tetragonal CuFe₂Co₂Ni₇ (No. 115)
functional: PBEsol
crystallographic density Dx: 9.155 g/cc
average distance from each atom to its closest neighbor: 2.440 angstrom
cell parameter a: 3.501 angstrom
unit-cell edge length c: 10.42 angstrom
average of the 12 shortest interatomic distances from the Cu site: 2.483 angstrom

hexagonal GeSnO₄ (No. 186)
functional: r2SCAN
crystallographic density Dx: 2.878 g/cc
average distance from each atom to its closest neighbor: 1.753 angstrom
cell parameter a: 5.930 angstrom
unit-cell edge length c: 9.674 angstrom
average of the 4 shortest interatomic distances from the Sn site: 1.908 angstrom

orthorhombic TaNb₂P₃ (No. 71)
functional: PBE
crystallographic density Dx: 7.789 g/cc
average distance from each atom to its closest neighbor: 2.497 angstrom
cell parameter a: 3.581 angstrom
length of lattice vector b: 5.057 angstrom
unit-cell edge length c: 10.82 angstrom
average of the 6 shortest interatomic distances from the P site: 2.539 angstrom

tetragonal BaTaAu₄Al₄ (No. 99)
functional: PBE
crystallographic density Dx: 9.962 g/cc
average distance from each atom to its closest neighbor: 2.665 angstrom
cell parameter a: 4.326 angstrom
unit-cell edge length c: 10.81 angstrom
average of the 16 shortest interatomic distances from the Ta site: 3.277 angstrom